First-principles data

Formula; Symmetry; Case; Theory; Result
ordered CdTe₀.₂Se₀.₈; P3m1, #156; T/K = 300; r²SCAN+rVV10; "κL along a 3.4 W/mK; b-axis lattice thermal conductivity 3.4 W/mK; lattice thermal conductivity along the c axis 2.5 W/mK"
CuFeCr₄Se₈; F4̄3m, #216; T/K = 300; r²SCAN; "lattice heat conductivity 10 W/mK; κL (isotopically pure) 10 W/mK; lattice thermal conductivity at a grain size of 100 nm 4.6 W/mK; thermal diffusivity of the lattice 5.3 mm²/s; CV per unit volume 1.90 MJ/(m³ K); heat-capacity-weighted anharmonic phonon linewidth as a percentage of frequency 0.71"
BaAgAuGeS₄; C2, #5; T/K = 300; r²SCAN+rVV10; "lattice heat conductivity 0.94 W/mK; κL (isotopically pure) 0.95 W/mK; lattice thermal conductivity at a grain size of 100 nm 0.70 W/mK; thermal diffusivity of the lattice 0.59 mm²/s; CV per unit volume 1.59 MJ/(m³ K); heat-capacity-weighted anharmonic phonon linewidth as a percentage of frequency 4.5"
CdPdF6; R-3; at 300 K; r²SCAN; "lattice heat conductivity 2.8 W/mK; κL (isotopically pure) 2.8 W/mK; lattice thermal conductivity at a grain size of 100 nm 2.2 W/mK; thermal diffusivity of the lattice 1.1 mm²/s; CV per unit volume 2.54 MJ/(m³ K); heat-capacity-weighted anharmonic phonon linewidth as a percentage of frequency 4.0"